Calculated properties

| compound | case | functional | bond length averaged over the stretching bonds [Å] |
|---|---|---|---|
| hydroxylated α-cristobalite SiO2(101) (single silanols, 4.9 OH/nm²) | band of the Hf-O stretch of OH bonded to Hf (the highest in wavenumber of 3 such; one mode per cell) at the reacting site before the step Hf-O-H* + AlMe3 → Hf-O-AlMe2* + CH4 (earlier: HfCl4 binds at O-H and loses Cl as HCl, then H2O replaces the grafted group's Cl with OH, releasing HCl (three times)), 1.6 nm² cell | DFT (PBEsol) | 1.915 |